Simulation summary

formula  system  functional  remark  Em (hop into adjacent W vacancy) [eV]
K substituted at the W position in non-crystalline W₃₆Si₁₄N₅₀  site average  r2SCAN meta-GGA  not checked against measurements; a learned potential made the glass; the glass settled further at some sites; only 1 site gave a value; sites were chosen for an easy hop of the host's atom  0.34